Calculated properties

Calculations on perovskite-structured RbNbO3 (stress-free, space group Amm2, pseudocubic axes a ≤ b ≤ c) with GGA-PBEsol (remark: the same calculation in r2SCAN+rVV10 missed its lab check; the perovskite cell is probably only metastable; the soft mode is very sensitive to the pseudopotentials; the cell is polar, so this may be a frozen ferroelectric's response; one mode may be slightly unstable) yield a soft-mode wavenumber along a of 41 cm⁻¹, a b-axis soft-mode frequency of 302 cm⁻¹, a soft-mode wavenumber along c of 302 cm⁻¹, a soft-mode dielectric strength normalised to the sum over all polar phonons (E ∥ a) of 0.99, a fraction of the b-axis ionic permittivity due to the soft mode of 0.40 and a soft-mode fraction of the ionic dielectric tensor component ε_ion,cc of 0.40. Calculations on Ruddlesden-Popper Sr5Sn4O13 (stress-free, space group Cmc21, the ideal Ruddlesden-Popper cell's axes a ≤ b) with r²SCAN+rVV10 (remark: this method missed its lab check) yield a soft-mode wavenumber along a of 143 cm⁻¹, a b-axis soft-mode frequency of 143 cm⁻¹, a soft-mode wavenumber along c of 154 cm⁻¹, a soft-mode dielectric strength normalised to the sum over all polar phonons (E ∥ a) of 0.17, a fraction of the b-axis ionic permittivity due to the soft mode of 0.17 and a soft-mode fraction of the ionic dielectric tensor component ε_ion,cc of 0.22. Calculations on anatase-phase TiO2 with 1 Ti replaced by In and 1 O replaced by F in a cell of 16 formula units (lowest-energy configuration found, zero stress, space group Pmm2, ideal anatase axes a ≤ b) with r²SCAN+rVV10 (remark: this method missed its lab check; the cell is polar, so this may be a frozen ferroelectric's response) yield a soft-mode wavenumber along a of 247 cm⁻¹, a b-axis soft-mode frequency of 48 cm⁻¹, a soft-mode wavenumber along c of 294 cm⁻¹, a soft-mode dielectric strength normalised to the sum over all polar phonons (E ∥ a) of 0.61, a fraction of the b-axis ionic permittivity due to the soft mode of 0.29 and a soft-mode fraction of the ionic dielectric tensor component ε_ion,cc of 0.11. Calculations on perovskite CaTiO3 with 1 La for Ca and 1 Sc for Ti in 8 formula units (one quasi-random cell, stress-free, space group P1, pseudocubic axes a ≤ b ≤ c) with DFT-LDA (remark: the same calculation in r2SCAN+rVV10 missed its lab check; the perovskite cell's tilts and polarity may come from its cation order; functionals disagree on how polar it is; the cell is polar, so this may be a frozen ferroelectric's response) yield a soft-mode wavenumber along a of 54 cm⁻¹, a b-axis soft-mode frequency of 54 cm⁻¹, a soft-mode wavenumber along c of 54 cm⁻¹, a soft-mode dielectric strength normalised to the sum over all polar phonons (E ∥ a) of 0.19, a fraction of the b-axis ionic permittivity due to the soft mode of 0.22 and a soft-mode fraction of the ionic dielectric tensor component ε_ion,cc of 0.33. With DFT-LDA, we obtain for Sr5Ti4O13:La,Na (RP structure, 2 La_Sr and 2 Na_Sr per 2 f.u.) (lowest-energy configuration located, stress-free cell, space-group symmetry P1, ideal RP axes chosen with a ≤ b) (remark: the same calculation in r2SCAN+rVV10 missed its lab check; the cell is polar, so this may be a frozen ferroelectric's response) a soft-mode wavenumber along a of 116 cm⁻¹, a b-axis soft-mode frequency of 139 cm⁻¹, a soft-mode wavenumber along c of 191 cm⁻¹, a soft-mode dielectric strength normalised to the sum over all polar phonons (E ∥ a) of 0.10, a fraction of the b-axis ionic permittivity due to the soft mode of 0.20 and a soft-mode fraction of the ionic dielectric tensor component ε_ion,cc of 0.15. Calculations on SrHfO3 perovskite, 2 K_Sr + 1 V_O per 8 f.u. (min-energy config. found, stress = 0, SG Pm, axes apc ≤ bpc ≤ cpc) with DFT-LDA (remark: the same calculation in r2SCAN+rVV10 missed its lab check) yield a soft-mode wavenumber along a of 76 cm⁻¹, a b-axis soft-mode frequency of 95 cm⁻¹, a soft-mode wavenumber along c of 239 cm⁻¹, a soft-mode dielectric strength normalised to the sum over all polar phonons (E ∥ a) of 0.12, a fraction of the b-axis ionic permittivity due to the soft mode of 0.14 and a soft-mode fraction of the ionic dielectric tensor component ε_ion,cc of 0.17. With DFT-LDA, we obtain for a (111) superlattice of perovskite BaTiO3 and CaTiO3 (3 and 1 cation planes in turn, stress-free, space group P1, pseudocubic axes a ≤ b ≤ c) (remark: the same calculation in r2SCAN+rVV10 missed its lab check; the cell is polar, so this may be a frozen ferroelectric's response) a soft-mode wavenumber along a of 82 cm⁻¹, a b-axis soft-mode frequency of 91 cm⁻¹, a soft-mode wavenumber along c of 173 cm⁻¹, a soft-mode dielectric strength normalised to the sum over all polar phonons (E ∥ a) of 0.51, a fraction of the b-axis ionic permittivity due to the soft mode of 0.10 and a soft-mode fraction of the ionic dielectric tensor component ε_ion,cc of 0.17. With r²SCAN+rVV10, we obtain for perovskite BaTiO3 with 1 Zn for Ti and 1 O vacancy in 8 formula units (lowest arrangement found, stress-free, space group Cm, pseudocubic axes a ≤ b ≤ c) (remark: this method missed its lab check; the cell is polar, so this may be a frozen ferroelectric's response) a soft-mode wavenumber along a of 132 cm⁻¹, a b-axis soft-mode frequency of 132 cm⁻¹, a soft-mode wavenumber along c of 162 cm⁻¹, a soft-mode dielectric strength normalised to the sum over all polar phonons (E ∥ a) of 0.21, a fraction of the b-axis ionic permittivity due to the soft mode of 0.21 and a soft-mode fraction of the ionic dielectric tensor component ε_ion,cc of 0.11. With GGA-PBEsol, we obtain for Zr-site co-substituted BaZrO3 perovskite (1 Al + 1 Nb, 8-f.u. cell) (lowest arrangement found, stress-free, space group Pm-3m, pseudocubic axes a ≤ b ≤ c) (remark: the same calculation in r2SCAN+rVV10 missed its lab check; its symmetry isn't settled) a soft-mode wavenumber along a of 87 cm⁻¹, a b-axis soft-mode frequency of 87 cm⁻¹, a soft-mode wavenumber along c of 87 cm⁻¹, a soft-mode dielectric strength normalised to the sum over all polar phonons (E ∥ a) of 0.68, a fraction of the b-axis ionic permittivity due to the soft mode of 0.68 and a soft-mode fraction of the ionic dielectric tensor component ε_ion,cc of 0.68. Calculations on rutile TiO2 with 1 Ti replaced by Ga and 1 by Sb in a supercell of 16 formula units (lowest-energy arrangement found, fully relaxed cell, space group Fmm2, axes of the ideal rutile cell with a ≤ b) with r²SCAN+rVV10 (remark: this method missed its lab check; the cell is polar, so this may be a frozen ferroelectric's response; undoped rutile TiO2 comes out much too soft) yield a soft-mode wavenumber along a of 52 cm⁻¹, a b-axis soft-mode frequency of 52 cm⁻¹, a soft-mode wavenumber along c of 67 cm⁻¹, a soft-mode dielectric strength normalised to the sum over all polar phonons (E ∥ a) of 0.31, a fraction of the b-axis ionic permittivity due to the soft mode of 0.31 and a soft-mode fraction of the ionic dielectric tensor component ε_ion,cc of 0.35. Calculations on BaTiO3 (perovskite, 8 f.u. cell, 2 Nd in place of Ba, 2 Al in place of Ti) (a single stress-free quasirandom cell with Cm symmetry, pseudocubic lattice constants a ≤ b ≤ c) with r²SCAN+rVV10 (remark: this method missed its lab check; the cell is polar, so this may be a frozen ferroelectric's response) yield a soft-mode wavenumber along a of 62 cm⁻¹, a b-axis soft-mode frequency of 94 cm⁻¹, a soft-mode wavenumber along c of 94 cm⁻¹, a soft-mode dielectric strength normalised to the sum over all polar phonons (E ∥ a) of 0.54, a fraction of the b-axis ionic permittivity due to the soft mode of 0.14 and a soft-mode fraction of the ionic dielectric tensor component ε_ion,cc of 0.14. With DFT-LDA, we obtain for Ruddlesden-Popper Sr4Ti3O10 ((001) film clamped to the lattice of LaNiO3, space group Cmce, the ideal Ruddlesden-Popper cell's axes a ≤ b) (remark: the same calculation in r2SCAN+rVV10 missed its lab check; the Ruddlesden-Popper cell can't hold tilts that may lower it; r2SCAN+rVV10 missed a lab check of how strain shifts anatase's soft mode) a soft-mode wavenumber along a of 162 cm⁻¹, a b-axis soft-mode frequency of 162 cm⁻¹, a soft-mode wavenumber along c of 211 cm⁻¹, a soft-mode dielectric strength normalised to the sum over all polar phonons (E ∥ a) of 0.20, a fraction of the b-axis ionic permittivity due to the soft mode of 0.20 and a soft-mode fraction of the ionic dielectric tensor component ε_ion,cc of 0.43. Calculations on perovskite GdScO3 ((110) film at +2% biaxial strain, space group Pnma, pseudocubic axes a ≤ b) with DFT-LDA (remark: the same calculation in r2SCAN+rVV10 missed its lab check; r2SCAN+rVV10 missed a lab check of how strain shifts anatase's soft mode) yield a soft-mode wavenumber along a of 177 cm⁻¹, a b-axis soft-mode frequency of 177 cm⁻¹, a soft-mode wavenumber along c of 142 cm⁻¹, a soft-mode dielectric strength normalised to the sum over all polar phonons (E ∥ a) of 0.27, a fraction of the b-axis ionic permittivity due to the soft mode of 0.27 and a soft-mode fraction of the ionic dielectric tensor component ε_ion,cc of 0.55. With GGA-PBEsol, we obtain for a rocksalt-structured MgO/ZnO superlattice with (001) interfaces (2 cation planes alternating with 1, at zero stress, I4/mmm space group, pseudo-cubic axes ordered a ≤ b) (remark: the same calculation in r2SCAN+rVV10 missed its lab check) a soft-mode wavenumber along a of 161 cm⁻¹, a b-axis soft-mode frequency of 161 cm⁻¹, a soft-mode wavenumber along c of 247 cm⁻¹, a soft-mode dielectric strength normalised to the sum over all polar phonons (E ∥ a) of 0.11, a fraction of the b-axis ionic permittivity due to the soft mode of 0.11 and a soft-mode fraction of the ionic dielectric tensor component ε_ion,cc of 0.38. Calculations on rutile TiO2 with 3 B for Ti and 1 interstitial B in 16 formula units (lowest arrangement found, stress-free, space group P1, the ideal rutile cell's axes a ≤ b) with r²SCAN+rVV10 (remark: this method missed its lab check; the rutile cell can't hold a distortion that may lower it; the cell is polar, so this may be a frozen ferroelectric's response; undoped rutile TiO2 comes out much too soft) yield a soft-mode wavenumber along a of 69 cm⁻¹, a b-axis soft-mode frequency of 69 cm⁻¹, a soft-mode wavenumber along c of 187 cm⁻¹, a soft-mode dielectric strength normalised to the sum over all polar phonons (E ∥ a) of 0.37, a fraction of the b-axis ionic permittivity due to the soft mode of 0.40 and a soft-mode fraction of the ionic dielectric tensor component ε_ion,cc of 0.07. Calculations on Ta/Li co-substituted anatase TiO2 with 3 Ta and 1 Li on the Ti sublattice per 16 f.u. (lowest-energy configuration found, zero stress, space group Pmm2, ideal anatase axes a ≤ b) with r²SCAN+rVV10 (remark: this method missed its lab check) yield a soft-mode wavenumber along a of 251 cm⁻¹, a b-axis soft-mode frequency of 49 cm⁻¹, a soft-mode wavenumber along c of 278 cm⁻¹, a soft-mode dielectric strength normalised to the sum over all polar phonons (E ∥ a) of 0.42, a fraction of the b-axis ionic permittivity due to the soft mode of 0.18 and a soft-mode fraction of the ionic dielectric tensor component ε_ion,cc of 0.17.